DFT results

Within GFN1-xTB (tight binding), orthorhombic AlGa3PAs3 [Pmm2] (+1.5% uniaxial deformation along [100]) is found to have a volume of 23.2 Å³/atom.

orthorhombic Hg2CdMgSe4 [Amm2] was studied in PBEsol, where its energy relative to the I-42m order equals 0.136 meV/atom.

rhombohedral MgHg3CdS5 [R3m] (at a pressure of 1.5 GPa) was studied in PBEsol (remark: doubtful: the gap is so narrow that the bands may be crossed or inverted), where its calculated band gap equals 0.10 eV.

Within PET-OMat-S (machine-learned potential), Nb3W4Mo [I4/mmm] (I4/mmm order with 42% unlike pairs) is found to have an energy of formation of -0.03 eV/atom.

hexagonal WC [P-6m2] (-1.2% uniaxial deformation along [1-100]) was studied in PET-MAD-S 1.6 (machine-learned potential), where its energy relative to the unstrained cell equals 2.488 meV/atom and its uniaxial stress, positive in tension equals -6.267 GPa.

CCl2F3I [Cmce] (-1.2% uniaxial strain along [001]) was studied in rev-vdW-DF2, where its mean electron mass equals 3.48 m_e.

Within rSCAN, Ca2HfTiO6 [P4/mbm] (remark: doubtful: it includes the strain energy of another functional's geometry) is found to have an energy relative to the I4/m order of 3.958 meV/atom.

NbV3 [P4/nmm] was studied in LDA, where its volume equals 13.8 Å³/atom.

tetragonal InNa2H5 [P4/mmm] was studied in r²SCAN (remark: doubtful: the cell is unstable against strain in DFT), where its elastic constant C11 equals 40.32 GPa, its elastic constant C12 equals 0.68 GPa, its elastic constant C13 equals 8.49 GPa, its elastic constant C33 equals 79.34 GPa and its elastic constant C44 equals -10.46 GPa.

Within HSE06, orthorhombic Zr2HfGeO8 [Cmmm] is found to have a calculated band gap of 4.00 eV.

tetragonal IrBaK2O4 [I-4m2] (+1% isotropic strain within the (001) plane) was studied in optB88-vdW, where its net moment equals 0.00 μB/atom.

Within HSE06, beta-Ni2P2O7 is found to have a calculated band gap of 4.95 eV.

Ta5Pd [C2/m] was studied in HSE06, where its density of states within about 0.2 eV of the Fermi level equals 0.557 states/eV per atom.

rhombohedral Al7Mo6 [R-3m] (-2% uniaxial deformation along [0001]) was studied in EAM (force field) (remark: doubtful: it relaxed to a cell whose proportions differ from the given one's by over 8%), where its volume equals 16.1 Å³/atom.

tetragonal SnLi2MgS4 [I-42m] was studied in HSE06, where its mean electron mass equals 0.34 m_e.

Within MGGAC, monoclinic AuAgNi8 [P2/m] is found to have a net moment of 0.60 μB/atom.

cubic GaRuMnNb [F-43m] (-3% isotropic strain within the (001) plane) was studied in MACE-MPA-0 (machine-learned potential), where its energy relative to the unstrained cell equals 24.04 meV/atom and its mean in-plane stress, positive in tension equals -8.126 GPa.

Within DD-PBE0, monoclinic CdBH5 [C2/c] (under biaxial strain of -1.5% in the (001) plane, other dimensions fixed) is found to have a calculated band gap of 4.25 eV.

trigonal Mg4BC [P-3m1] (ordered, space group P-3m1, 0% unlike pairs) was studied in r²SCAN, where its volume equals 14.9 Å³/atom.

Within BEEF-vdW, monoclinic Ni2VTe6 [C2/m] is found to have a density of states within about 0.2 eV of the Fermi level of 0.551 states/eV per atom, a spin polarisation near the Fermi level of 28.35 % and a largest spin moment on one atom of 1.724 μB.

Within r²SCAN, cubic WHfAg2O6 [Fm-3m] is found to have a calculated smallest direct gap of 2.117 eV.

NaCuSe [Cmme] (+1% biaxial strain in the (001) plane) was studied in r²SCAN (remark: doubtful: it relaxed to a cell whose proportions differ from the given one's by over 8%), where its calculated band gap equals 2.06 eV.

monoclinic C8H7NO2 [P21] (at a pressure of 0.5 GPa) was studied in r2SCAN+D3(BJ), where its lattice constant b equals 7.007 Å, its lattice constant c equals 12.17 Å, its density equals 1.550 g/cm³, its mean distance to the nearest neighbour equals 1.130 Å, its shortest distance from O to its first shell of neighbours equals 1.225 Å and its longest distance from O to its first shell of neighbours equals 1.227 Å.

Within LDA, cubic PtFe3 [Pm-3n] (two-up, one-down spin sequence) is found to have a net moment of 0.77 μB/atom. In experiments on PtFe3 (Cu3Au type, Pm-3m), the saturation moment per atom is 2.24 μB (0 K, ordered state).